[r2SCAN] diamond-cubic Ge [Fd-3m], interstitial C, at the measured lattice, charge 0, Cs symmetry (remark: the ground state's spin is unsure): d_min(C–Ge) at the defect (64-atom host supercell, 1 k-point) = 1.838 Å, total spin magnetic moment = 0 μB